Calculated properties

Ba3La2PuTe6 (space group No. 12)
functional: r2SCAN+rVV10
mean Bader basin volume (Ba): 29.2 Å³
mean Bader basin volume (La): 25.0 Å³
mean Bader basin volume (Pu): 25.4 Å³
mean Bader basin volume (Te): 47.7 Å³

Pnma GeS(001) on R3m GeTe(11-20)
functional: r2SCAN+rVV10 with HSE06 band edges
remark: this method missed its lab check
valence offset (film less substrate): -0.40 eV

W2RhPt5 (space group No. 38)
functional: DFT (r2SCAN)
field gradient's asymmetry (Rh): 0.67

gamma-tricalcium phosphate, nitrogen-on-oxygen substitution (N_O), Wyck. 18h, x/a = 0.16, y/b = 0.84, z/c = 0.57, allowed chemical potentials that minimize the defect's E_f
functional: r2SCAN with HSE06 band edges
remark: further charges may be stable
formation energy with Fermi level at valence band top (charge +1): 0.41 eV

amorphous SiO2/largely crystalline HfO2 with an oxide layer of 75% P and 25% Ti
functional: DFT (r2SCAN)
remark: a learned potential made the glass
threshold shift: -0.419 V
added thickness: 3.597 Å
energy per cation from its crystalline oxide: -0.525 eV

CoNiIr (space group Imm2)
functional: DFT (r2SCAN)
field gradient Vzz (Ir): -5.07 ×10²¹ V/m²
field gradient's asymmetry (Ir): 0.38
quadrupole coupling size (Ir): 100 MHz
highest NQR line (Ir): 51.2 MHz

TlAgTiF6 (space group No. 143)
functional: r2SCAN shifted to the HSE06 gap
refractive index at 589 nm (across c): 1.73
refractive index at 589 nm (along c): 1.70

Pd4Pt4Ag (space group No. 139)
functional: DFT (r2SCAN)
field gradient Vzz (Pt): -3.94 ×10²¹ V/m²
field gradient's asymmetry (Pt): 0.22

Ti3TeCl7 (space group No. 156)
functional: hybrid DFT (HSE06)
calculated layer band gap: 2.34 eV

Zr3Co2PtAl3 (space group No. 189)
functional: r2SCAN+SOC
magnetic anisotropy constant: -0.20 MJ/m³
magnetic anisotropy energy: -0.094 meV per magnetic atom

YCoP (space group P-6m2)
functional: r2SCAN+SOC
orbital moments (spins along c, Co): 0.059 μB

Mg2HgTe3 (space group Cc), interstitial H, in the growth that favours it most
functional: r2SCAN+rVV10 with HSE06 band edges
formation energy with Fermi level in mid gap: 1.61 eV

hexagonal GaTe (space group P63/mmc), holes
functional: r2SCAN+SOC
remark: The undoped crystal's own electrons and holes change the coefficient by 10 μV/K or more up to 10¹⁸ per cm³ at 600 K and up to 10¹⁹ at 900 K, and the second set's often at heavier doping and lower temperature too. Those values hang on the gap, and on giving electrons and holes the same relaxation time. r2SCAN usually makes a gap too narrow. HSE06 gives these bands a gap of 0.78 eV
highest power factor over relaxation time (900 K): 15 ×10¹⁰ W/(m K² s)

Cu2CdSiTe2S2 (space group No. 42)
functional: DFT (r2SCAN)
rms displacement at 298 K (Si, a): 0.097 Å
rms displacement at 298 K (Si, b): 0.093 Å
rms displacement at 298 K (Si, c): 0.090 Å
rms displacement at 298 K (Te, a): 0.110 Å
rms displacement at 298 K (Te, b): 0.101 Å
rms displacement at 298 K (Te, c): 0.101 Å

TlMnAcBr6 (space group No. 163)
functional: r2SCAN+SOC
orbital moments (spins along c, Mn): 0.012 μB
orbital moments (spins along [1 −1 0], Mn): 0.012 μB

Ti5FeSb2 (space group No. 140)
functional: r2SCAN+SOC
magnetic anisotropy constant: -0.23 MJ/m³
magnetic anisotropy energy: -0.20 meV per magnetic atom

CaO2(001) [I4/mmm]/MgF2(100) [P42/mnm] heterojunction
functional: r2SCAN+rVV10 with HSE06 band edges
remark: this method missed its lab check
conduction offset (film less substrate): 0.52 eV

La4AuC (space group No. 15)
functional: DFT (r2SCAN)
field gradient Vzz (Au): -11.3 ×10²¹ V/m²
field gradient's asymmetry (Au): 0.90
quadrupole coupling size (Au): 150 MHz
highest NQR line (Au): 84.6 MHz

ordered Mg0.5Hg0.5Se (space group No. 31)
functional: r2SCAN+rVV10
rms displacement along one axis at 0 K (Mg): 0.062 Å
rms displacement along one axis at 0 K (Hg): 0.049 Å
rms displacement along one axis at 0 K (Se): 0.047 Å

CsK2(CO3)2 (space group C2/m)
functional: DFT (r2SCAN)
Curie temperature: 23 K
mean field temperature: 146 K
Curie Weiss temperature: 146 K
magnon bandwidth: 672 meV
spin wave stiffness: 108 meV Å²
exchange stiffness: 0.21 pJ/m

Ca2CoRuO6 (space group No. 2)
functional: r2SCAN+U shifted to the HSE06 gap
refractive index at long wavelengths: 2.60
electronic permittivity: 6.74
refractive index at 589 nm: 3.01
birefringence at long wavelengths: 0.215
birefringence at 589 nm: 0.537
onset of direct absorption at 1 per μm: 2.34 eV

La2TcPt3Si4 (space group No. 115)
functional: DFT (r2SCAN)
quadrupole coupling size (Tc): 12.9 MHz
highest NQR line (Tc): 2.15 MHz

Fe2SnBr8 (space group No. 12)
functional: r2SCAN+SOC
orbital moments (spins along [0.11 0 1], Fe): 0.073 μB
orbital moments (spins along b, Fe): 0.071 μB

C9H6O (space group No. 19)
functional: r2SCAN+rVV10 shifted to the HSE06 gap
Abbe number: 11